Computed values

[r2SCAN] HfZrCo (Fddd): average Hf Bader charge = 0.75 e, average Zr Bader charge = 0.98 e, average Co Bader charge = -1.74 e
[r2SCAN+U] K6Na2MnW6O24·12H2O (R-3m): average K Bader charge = 0.89 e, average Na Bader charge = 0.90 e, average Mn Bader charge = 2.01 e, average W Bader charge = 3.12 e, average O Bader charge = -1.18 e, average H Bader charge = 0.62 e
[r2SCAN+rVV10] bismuth sesquioxide (No. 60): average Bi Bader charge = 1.87 e, average O Bader charge = -1.25 e
[r2SCAN] Cu3 Y2 (No. 63): average Y Bader charge = 1.59 e, average Cu Bader charge = -1.06 e
[r2SCAN] As3 Au4 Ba1 (No. 123): average Ba Bader charge = 1.35 e, average Au Bader charge = -0.27 e, average As Bader charge = -0.09 e
[r2SCAN+U] F6 Mn1 Mo1 (No. 2): average Mn Bader charge = 1.71 e, average Mo Bader charge = 2.66 e, average F Bader charge = -0.73 e
[r2SCAN+rVV10] Mg1 Pt1 Te2 (No. 71): average Mg Bader charge = 1.63 e, average Pt Bader charge = -0.94 e, average Te Bader charge = -0.35 e
[r2SCAN] Co1 Rb3 Rh2 S6 (No. 12): average Rb Bader charge = 0.78 e, average Co Bader charge = 0.84 e, average Rh Bader charge = 0.60 e, average S Bader charge = -0.73 e
[r2SCAN] Au1 Ca1 Ga1 Sr1 (No. 38): average Sr Bader charge = 1.32 e, average Ca Bader charge = 1.34 e, average Au Bader charge = -1.66 e, average Ga Bader charge = -1.01 e
[r2SCAN] Mg7Ag3 (C2/m): average Mg Bader charge = 1.36 e, average Ag Bader charge = -3.17 e
[r2SCAN+rVV10] La2MgBi5 (Cmmm): average La Bader charge = 1.42 e, average Mg Bader charge = 1.36 e, average Bi Bader charge = -0.84 e
[r2SCAN] ZnGa2SeS3 (P1): average Zn Bader charge = 0.93 e, average Ga Bader charge = 1.26 e, average Se Bader charge = -0.73 e, average S Bader charge = -0.91 e
[r2SCAN+U] Fe2O(BO3) (Pmc21): average Fe Bader charge = 1.73 e, average B Bader charge = 2.41 e, average O Bader charge = -1.47 e
[r2SCAN+U] Ge2 O7 Sr1 V1 (No. 5): average Sr Bader charge = 1.65 e, average Ge Bader charge = 2.48 e, average V Bader charge = 2.29 e, average O Bader charge = -1.27 e
[r2SCAN] Sc4Al3 (P6/mmm): average Sc Bader charge = 0.88 e, average Al Bader charge = -1.18 e
[r2SCAN+rVV10] S4 Ta1 Tl3 (No. 217): average Tl Bader charge = 0.62 e, average Ta Bader charge = 2.04 e, average S Bader charge = -0.97 e
[r2SCAN+rVV10] tantalum(IV) telluride (No. 62): average Ta Bader charge = 1.13 e, average Te Bader charge = -0.57 e
[r2SCAN+U+rVV10] Bi2 Br8 Mn1 (No. 12): average Bi Bader charge = 1.52 e, average Mn Bader charge = 1.35 e, average Br Bader charge = -0.55 e
[r2SCAN] As4 Ca3 Co4 (No. 217): average Ca Bader charge = 1.37 e, average Co Bader charge = -0.04 e, average As Bader charge = -0.99 e
[r2SCAN] Fe1 Ga1 Ir2 (No. 123): average Ir Bader charge = -0.86 e, average Fe Bader charge = 0.86 e, average Ga Bader charge = 0.85 e
[r2SCAN+rVV10] C5H4CaN2O5 (No. 14): average Ca Bader charge = 1.68 e, average C Bader charge = 1.09 e, average O Bader charge = -1.29 e, average N Bader charge = -1.35 e, average H Bader charge = 0.50 e
[r2SCAN] ordered Mg2In2.5Al0.5 (No. 123): average Mg Bader charge = 1.42 e, average In Bader charge = -1.18 e, average Al Bader charge = 0.22 e
[r2SCAN] Co1 Ge2 Ir1 Mg2 (No. 72): average Mg Bader charge = 1.60 e, average Co Bader charge = -0.35 e, average Ir Bader charge = -1.35 e, average Ge Bader charge = -0.75 e
[r2SCAN+rVV10] thorium monoselenide (No. 225): average Th Bader charge = 1.68 e, average Se Bader charge = -1.68 e